Computed values

Within r2SCAN+rVV10, single Hf atom on freestanding graphene with a divacancy whose 4 edge carbons each bind a single H (at the transition state for crossing the sheet) is found to have a deformation energy, E<sub>def</sub>, of the 2D sheet of 3.41 eV. Within r2SCAN+rVV10, one Nb atom on free-standing pristine monolayer 1H-MoS2 (at the transition state for passing through) is found to have a deformation energy, E<sub>def</sub>, of the 2D sheet of 7.81 eV. Within r2SCAN+rVV10, single Cd atom on freestanding pristine monolayer WS<sub>2</sub> in the 1H phase (at the transition state for crossing the sheet) is found to have a deformation energy, E<sub>def</sub>, of the 2D sheet of 8.89 eV. Ga adatom on pristine freestanding monolayer h-BN (at the transition state for crossing the sheet) was studied in r2SCAN+rVV10, where its deformation energy, E<sub>def</sub>, of the 2D sheet equals 12.12 eV.